Simulation summary

Within PBE, Ba3HfZr2O9 (Cmmm) (remark: doubtful) is found to have a hole eff. mass (directional harmonic avg.) of 1.271 m0.
In2ClI (Amm2) was studied in LDA (VWN), where its hole eff. mass (directional harmonic avg.) equals 0.322 m0.
A nanosheet of BiSbSeTe2 (uniaxially strained in-plane by +1.5%, normal to a shortest lattice vector) was studied in r²SCAN (remark: doubtful), where its hole eff. mass (directional harmonic avg.) equals 0.481 m0.
Within PBEsol, TlHClF (Ima2) is found to have a hole eff. mass (directional harmonic avg.) of 0.956 m0.